the reaction MoO2I2* → MoOI2* + O* on Si-terminated tetragonal MoSi2(112) by rev-vdW-DF2 (remark: the surface itself rearranges) -> r(Mo···O) of the scissile bond in the transition structure 2.72 Å, absolute value of the transition-state imaginary frequency, frozen slab 77 1/cm, transition-state net Bader charge of the adsorbate -2.62 e, ZPE correction to E_a,fwd 0.00 eV
loss of one O atom from adsorbed MoO2Cl2 to the Mo(110) surface, leaving MoOCl2* and O*, at a CH3 precoverage of 3.6 per nm², slab area 1.12 × 10⁻¹⁴ cm² per cell by rev-vdW-DF2 -> r(Mo···O) of the scissile bond in the transition structure 2.76 Å, absolute value of the transition-state imaginary frequency, frozen slab 81 1/cm, transition-state net Bader charge of the adsorbate -2.15 e